First-principles data

* ICl (P21/c): r2SCAN+rVV10 electron band mass 1.90 m₀
* Cr9Fe3SrO19 (P63/mmc): r2SCAN+U electron band mass 5.60 m₀
* RbAgS3 (C2/c): r2SCAN+rVV10 electron band mass 0.48 m₀
* AlSeI (Pca21): r2SCAN+rVV10 electron band mass 0.98 m₀
* SnAlCaH (P3m1): r2SCAN meta-GGA electron band mass 0.29 m₀
* C12H8N2O7S (Cc): r2SCAN+rVV10 electron band mass 9.80 m₀
* Zn8O14B3H3 (R32): r2SCAN meta-GGA electron band mass 0.44 m₀
* yttrium titanium tantalate (P21/c): r2SCAN meta-GGA electron band mass 7.60 m₀
* Ce2LiRbS4 (Cmcm): r2SCAN+rVV10 electron band mass 1.00 m₀
* AgSrTeI (R-3m): r2SCAN+rVV10 electron band mass 0.31 m₀
* TiAcNaO4 (P4/nmm): r2SCAN meta-GGA electron band mass 0.93 m₀
* Bi2NaKRb4 (P-6m2): r2SCAN+rVV10 electron band mass 0.11 m₀
* C32H30O8S2 (P-1): r2SCAN+rVV10 electron band mass 4.20 m₀
* NaYSn2Br8 (P2/m): r2SCAN+rVV10 electron band mass 0.67 m₀
* Tl3Tm3PaS8 (R-3m): r2SCAN+rVV10 electron band mass 1.70 m₀
* SrRh2P4O14 (P-1): r2SCAN meta-GGA electron band mass 1.50 m₀
* HfFeNaS3 (P-1): r2SCAN meta-GGA electron band mass 1.00 m₀
* NbCoSr3O7 (Aea2): r2SCAN+U electron band mass 0.51 m₀
* LiTaO3 (R3m): r2SCAN meta-GGA electron band mass 1.00 m₀
* RbCsAsP2 (Fmmm): r2SCAN+rVV10 electron band mass 0.56 m₀
* YTlNa2F8 (Pmmm): r2SCAN meta-GGA electron band mass 0.94 m₀
* spinel mercury chromite: r2SCAN+U electron band mass 0.32 m₀
* C14H14N6O (Cc): r2SCAN+rVV10 electron band mass 8.40 m₀
* Ge2VO6 (C2/c): r2SCAN+U electron band mass 9.40 m₀